Calculated properties

According to r2SCAN-L, YPd2P2 (space group P4/mmm) has a mean atomic volume of 16.8 Å3/atom.
According to DFT-PBEsol, Sr2IrCd (space group Cm) (+0.75% biaxial strain in the (001) plane) has a cell parameter a of 8.007 Å, a unit-cell edge length b of 4.615 Å, a c of 7.911 Å, a density of 5.793 g/cm3, an average nearest-neighbor distance of 2.960 Å and a shortest Ir–X distance (X in the first shell) of 2.667 Å.
At the HISS level, orthorhombic GePb$_3$C$_3$Sn (space group #38) shows a near-Fermi-level density of states (DOS, window half-width ≈ 0.2 eV) of 0.052 states/eV per atom, a G$_{Hill}$ of 53.26 GPa, an E$_{Hill}$ of 134.1 GPa, a ν$_H$ of 0.259, a longitudinal wave velocity of the polycrystalline aggregate of 4.321 km/s and a transverse sound velocity v$_t$ of the polycrystalline aggregate of 2.465 km/s.
At the DFT (LDA) level, tetragonal TlAs (space group #129) shows a mean Fermi velocity ⟨v$_F$⟩ of 5.695 10⁵ m/s.
At the DFT-PBEsol level, hexagonal TaNi$_6$Ga (space group #187) shows a mean atomic volume of 11.5 Å3/atom.
According to r2SCAN+D3(BJ), trigonal TaPtS$_3$Se (space group #156) has a lowest zone-center optical phonon frequency (negative if imaginary) of 17.62 cm^-1.
According to DFT-PBEsol, cubic NbVW$_2$ (space group #225) (remark: without LO-TO splitting) has an ω$_{max}$(Γ) of 275 cm^-1.
As measured, AlAs (cubic, F-43m) has a band gap of 2.16 eV (indirect). At the DFT (LDA) level, NaCl-type aluminium arsenide shows a computed VBM–CBM gap of 0.00 eV.